With r2SCAN+rVV10, we obtain for the band of the C-C stretch of CH3 bonded to C (mixed with the N-C stretch of CH2 bonded to C and N; rock of CH3 bonded to C; the lower in wavenumber of 2 such; one mode per cell) at the reacting site before the step O-H* + O-Hf(NEtMe)3* → (O)2Hf(NEtMe)2* + HNEtMe (earlier: Hf(NEtMe)4 binds at O-H and loses NEtMe as HNEtMe) on amorphous SiO2 with 4.1 OH/nm² (cell area 1.5 nm²) (remark: one small patch, and a learned potential made the glass) a mean bond distance of the stretching bonds of 1.524 Å, a Cartesian interatomic force constant along the bond of 17.7 eV/Å² and a portion of the band attributable to the stated motion of 26 %.